compound, space group, case, theory, remark, result
TiFeNiAl, F-43m, "+4.5% biaxial strain in the (001) plane, other dimensions held", LDA, doubtful, "energy relative to the unstrained cell 57.93 meV/atom; mean in-plane stress, positive in tension 16.08 GPa"
Ir5Ni, P4/mmm, -1% biaxial strain in the (110) plane, SevenNet-0 (machine-learned potential), -, "energy relative to the unstrained cell 1.966 meV/atom; mean in-plane stress, positive in tension -2.309 GPa"
NaHS, "I4/m, No. 87", biaxially strained by -1.2% in the (001) plane, LDA, -, "energy relative to the unstrained cell 1.047 meV/atom; mean in-plane stress, positive in tension -0.916 GPa"
Au3Cu, "Pm-3m, No. 221", "+2% (110) biaxial strain, out-of-plane dimension fixed", EAM (force field), -, "energy relative to the unstrained cell 14.71 meV/atom; mean in-plane stress, positive in tension 6.942 GPa"
CdHg3Te4, Amm2, +5.4% shear strain between [001] and [100], r2SCAN, -, energy relative to the unstrained cell 6.183 meV/atom; shear stress 1.060 GPa
CdBe3S3Se, "Pmm2, No. 25", "ε_[100] = -1.5%, uniaxial", LDA, -, "energy relative to the unstrained cell 1.490 meV/atom; uniaxial stress, positive in tension -1.935 GPa"
HgZn3SeTe3, "Pmm2, No. 25", sheared by +2.25% between the [100] and [010] axes, PBEsol, -, energy relative to the unstrained cell 0.602 meV/atom; shear stress 0.307 GPa
CaCd2Zn2Te5, R3m, -0.75% uniaxial strain along [0001], PBEsol, -, "energy relative to the unstrained cell 0.336 meV/atom; uniaxial stress, positive in tension -0.432 GPa"